Meep, on r2SCAN+U run on Nb7V2O10 in P4/mmm, gap: HSE06, wavelength: 443, period: 100, width: 30, height: 150 finished: wire grid's extinction ratio at 443 nm = 17.6 dB, wire grid's transmittance at 443 nm = 74 %